With r²SCAN, we obtain for a substitutional Zr impurity at the La site complexed with a substitutional Ge impurity at the La site (Zr(La)–Ge(La)) in A-type La2O3 (charge +2) (remark: such values missed their lab check, which had only other elements) a mean initial-state La 3d binding energy shift of 2 atoms at 3.2 Å from the defect centre, relative to the pristine crystal of 0.49 eV.
With GGA-PBEsol, we obtain for B on In's site in bixbyite In2O3 in Ia-3 (C2-symmetric In site, charge +3, 1 unpaired electron, B relaxed off the site) (remark: rough, as an atom is too loosely held to be harmonic) a minimum principal value of the onsite force-constant tensor Φii of the boron atom of 19.8 eV/Å², an on-site force constant of B along the intermediate principal axis of 22.7 eV/Å² and an on-site IFC of B (stiffest axis) of 32.1 eV/Å².
Calculations on a free-standing 1.12 nm thick (101) film of Mo2N in I41/amd (18 atomic layers, both faces Mo-terminated and cut 0.94 Å above the next Mo/N layer) with PBEsol on rescaled r2SCAN geometries yield a N(EF) of 0.695 states/(eV atom).
Calculations on the reaction O-H* + In(acac)3 → O-In(acac)2* + Hacac (first ligand exchange) on hydroxylated rutile SnO2(110), with 4.7 terminal OH and 4.7 bridging OH per nm² (1.29 nm² cell) with r2SCAN+rVV10 (remark: this method missed its lab check on barriers; sensitive to the slab's thickness; the saddle may be that of another motion) yield an overall energy barrier including desorption (largest rise from any state to a later one) of 0.91 eV.
Calculations on N2H4(ads) → NH2NH(ads) + H(ads) on Mo(321) at a N(CH3)2 precoverage of 3.6 nm⁻² (1.11 nm² cell) with harmonic transition-state theory on optB88-vdW//rev-vdW-DF2 (remark: the same calculation in rev-vdW-DF2 missed its lab check on clean surfaces' barriers) yield a log₁₀ of the forward rate constant kf (s⁻¹) at 200 °C of 8.9, a log₁₀ of the forward rate constant kf (s⁻¹) at 300 °C of 9.6, a log₁₀ of the forward rate constant kf (s⁻¹) at 400 °C of 10.1 and a log10 of the reverse rate constant in s⁻¹ at 300 °C, per site at unit coverages of -3.6.
With HSE, we obtain for a substitutional Si impurity at the Zr site complexed with a substitutional N impurity at the O site (Si(Zr)–N(O)) in monoclinic ZrO2 in P21/c (in its lowest form at each charge) (remark: the supercell may bias an open shell's anisotropy; its two charges lie on unlike sites or axes; not checked against measurements) a thermodynamic transition level ε(+2/-1) relative to the valence band maximum at a hydrostatic volumetric strain of +1.5% of 2.295 eV, a thermodynamic transition level ε(+2/-1) relative to the valence band maximum under -2% biaxial strain in the (001) plane of 2.322 eV and a (+2/-1) charge transition level above the VBM at -1% strain under uniaxial stress along [100] of 2.306 eV.
With LAK on r2SCAN geometries, we obtain for an O atom (neighbours Ga at 1.85 Å (which has 4 O), Ga at 1.87 Å (4 O), In at 2.37 Å (5 O); 2.79 Å from the defect) at an O vacancy (charge +1; the missing O was bonded to 1 In and 2 Ga; nearest metals Ga at 1.6 Å, In at 1.8 Å, Ga at 2.6 Å, Ga at 3.3 Å and In at 3.4 Å) in non-crystalline In-Ga oxide of metal composition In:Ga = 1:2 (remark: a learned potential made the glass; this form is never the stable one in HSE06) a l = 0 component of the spin population in the atom's PAW augmentation sphere of 0.008 electrons and a p-projected spin density integrated over the atomic PAW sphere of 0.051 electrons.
Calculations on the reaction Ir(EtCp)(chd)* → Ir(cyclo[C(CHCH3)CHCHCHCH])(chd)* + H* on Ir(111) precovered with 5.6 CO per nm² (1.61 nm² cell, chd: 1,3-cyclohexadiene) with harmonic transition-state theory on rev-vdW-DF2 (remark: this method missed its lab check on clean surfaces' barriers; may be too fast, as any rise to the separated fragments isn't counted) yield a log₁₀ of the forward rate constant kf (s⁻¹) at 200 °C of 5.4, a log₁₀ of the forward rate constant kf (s⁻¹) at 300 °C of 6.7 and a log₁₀ of the forward rate constant kf (s⁻¹) at 400 °C of 7.6.
Calculations on a lone Os ad-atom on Au(111) with transition-state theory on r2SCAN+rVV10 (remark: this method missed its lab check on barriers; only a scale, as the barrier is under 3 kT) yield a site-to-site jump frequency per path along the easiest direction at 250 °C of 1.2e+11 s⁻¹ and a site-to-site jump frequency per path along the easiest direction at 400 °C of 2.2e+11 s⁻¹.
Calculations on V_Si near the interface of HfO2 over SiO2 on Si(110) (0.6 Å into the Si from interface 4, the lower (110) face of Si against SiO2, at a site bonded to 1 O + 3 Si) with HSE (remark: one site in one model; the defect moves or rebonds away from this site) yield a net magnetic moment (spin only) in charge state -2 of 0.00 μB and a shortest O–Si separation across the vacancy, charge state -2 of 1.64 angstrom.
Calculations on V_Si + 4 H near the SiO2/Si0.75Ge0.25(001) interface, Si0.75Ge0.25 strained to the Si lattice (3.5 Å into the Si0.75Ge0.25 from interface 1) with r²SCAN (remark: one site in one model; a nearby site is lower; a lower state of another sort isn't counted; includes a wider rearrangement of the stack; not checked against measurements) yield a binding energy (positive if bound) relative to 4 separate atoms of interstitial H 8.3 Å into the Si0.75Ge0.25 (Fermi level at the VBM of Si0.75Ge0.25) of 7.87 eV and a binding energy (positive if bound) relative to 4 separate atoms of interstitial H 8.3 Å into the Si0.75Ge0.25 (Fermi level at mid-gap of Si0.75Ge0.25) of 8.66 eV.
With DD-PBE0 on HSE06 geometries, we obtain for Be on Al's site next to interstitial H in wurtzite AlN in P63mc (charge -1, spin 1/2, about Cs symmetry, nucleus: N with 1 Be at 1.86 Å, 3 Al at 1.87 to 1.91 Å and 1 H at 2.01 Å, 2.01 Å from the atom with the most spin, mean of 2 alike) (remark: this charge is never the stable one) an a_iso(¹⁴N) of 19.2 MHz, a ¹⁴N anisotropic hyperfine constant b (A∥ = a + 2b) of 4.59 MHz, a ¹⁴N quadrupole coupling constant e²qQ/h of 0.34 MHz and an integrated spin magnetization in the atom's Voronoi volume of 0.086 electrons.